We ran r2SCAN+rVV10//rev-vdW-DF2 on AlCl adlayer on the Rh(111) surface (slab area 1.01 × 10⁻¹⁴ cm² per cell) (remark: not checked against measurements; the slab's lower magnetic state isn't used) and found that its mean adsorption energy per adsorbate (negative if bound) (1.0 per nm²) is -3.87 eV, its mean adsorption energy per adsorbate (negative if bound) (7.9 per nm²) is -4.22 eV, its mean adsorption energy per adsorbate (negative if bound) (8.9 per nm²) is -4.06 eV and its mean adsorption energy per adsorbate (negative if bound) (9.9 per nm²) is -3.90 eV.
We ran optB88-vdW//rev-vdW-DF2 on an adlayer of CO on the Si-terminated (111) surface of C54 TiSi2 (slab area 1.36 × 10⁻¹⁴ cm² per cell) (remark: not checked against measurements; the surface itself rearranges) and found that its mean adsorption energy per adsorbate (negative if bound) (8.8 per nm²) is -0.80 eV, its mean adsorption energy per adsorbate (negative if bound) (11.0 per nm²) is -0.71 eV and its mean adsorption energy per adsorbate (negative if bound) (13.2 per nm²) is -0.61 eV.